PBE+D2 predicts that antimony incorporated on the selenium sublattice (Sb_Se) (site 3 of 3) in Nb2Mo2S5Se3 (space group P3m1) (16.7% Sb doping) has a near-Fermi-level density of states (DOS, window half-width ≈ 0.4 eV) of 0.366 states/eV per atom.